At the r2SCAN meta-GGA level, silicon substituting for molybdenum in barium molybdate (C2/c) (1 in 4) shows a lattice parameter a of 7.893 Å, a lattice parameter b of 12.77 Å, a unit-cell parameter c of 5.595 Å, a mean dopant-site bond length (CN = 4) of 1.628 Å and a relative change in mean atomic volume of -1.294 %. At the r2SCAN meta-GGA level, gallium substituting for molybdenum (site 1 of 2) in molybdenum mononitride (P63/mmc) (1 in 16) shows a lattice parameter a of 2.841 Å, a unit-cell parameter c of 11.49 Å, a mean dopant-site bond length (CN = 6) of 2.295 Å and a relative change in mean atomic volume of 0.503 %. At the HSE06 hybrid DFT level, Mn substituting for Li (site 2 of 2) in Li6CoO4 (P42/nmc) (8.33% Mn) shows a lattice parameter a of 6.596 Å, a unit-cell parameter c of 4.618 Å, a mean dopant-site bond length (CN = 4) of 2.173 Å and a relative change in mean atomic volume of 3.104 %. At the r2SCAN meta-GGA level, H substituting for O (5-fold site) in Ca5Ir3O12 (P-62m) (1 in 24) shows a lattice parameter a of 9.301 Å, a unit-cell parameter c of 3.207 Å, a mean distance between the dopant and the closest atom of 1.685 Å and a relative change in mean atomic volume of -0.183 %. According to r2SCAN meta-GGA, O substituting for N (site 1 of 3) in InGa6N7 (R3) (1 in 14) has a lattice parameter a of 8.589 Å, a unit-cell parameter c of 7.958 Å, a mean dopant-site bond length (CN = 4) of 2.058 Å and a relative change in mean atomic volume of 1.184 %. At the r2SCAN meta-GGA level, Ti3CrN4 (Cmmm) shows a lattice parameter a of 5.951 Å, a lattice parameter b of 8.439 Å, a unit-cell parameter c of 2.991 Å, a ρ of 5.563 g/cm3, a mean nearest-neighbor separation of 2.101 Å and an average distance from Cr to its 6 nearest neighbors of 2.092 Å. At the r2SCAN meta-GGA level, bismuth substituting for zinc in hardystonite (ZnCa2Si2O7) (1 in 4) shows a lattice parameter a of 8.021 Å, a unit-cell parameter c of 5.015 Å, a mean dopant-site bond length (CN = 4) of 2.305 Å and a relative change in mean atomic volume of 5.458 %. According to HSE06 hybrid DFT, P substituting for O in K2H2MnOF5 (P21/m) (1 in 4) (remark: not the ground state) has a lattice parameter a of 6.176 Å, a lattice parameter b of 8.145 Å, a unit-cell parameter c of 6.476 Å, a mean dopant-site bond length (CN = 2) of 1.413 Å and a relative change in mean atomic volume of 2.741 %. At the r2SCAN meta-GGA level, Ir2Zn2B (P4/mbm) shows a lattice parameter a of 5.677 Å, a unit-cell parameter c of 4.131 Å, a ρ of 13.12 g/cm3, a mean nearest-neighbor separation of 2.267 Å and a shortest interatomic distance d_min of 2.122 Å. At the r2SCAN meta-GGA level, P substituting for Ge (next to 4 Ge) in GeSi2 (P-3m1) (1 in 16) shows a lattice parameter a of 3.878 Å, a unit-cell parameter c of 19.26 Å, a mean dopant-site bond length (CN = 4) of 2.412 Å and a relative change in mean atomic volume of -0.290 %. At the r2SCAN meta-GGA level, tantalum substituting for hafnium in Zn3Cu2AuHf3 (P31m) (1 in 9) shows a lattice parameter a of 6.995 Å, a unit-cell parameter c of 3.444 Å, a mean dopant-site bond length (CN = 11) of 2.799 Å and a relative change in mean atomic volume of -1.056 %. According to r²SCAN+rVV10, MnN2Cl2 (C2/m) (remark: not the ground state) has a lattice parameter a of 6.378 Å, a lattice parameter b of 3.663 Å and a unit-cell parameter c of 9.235 Å.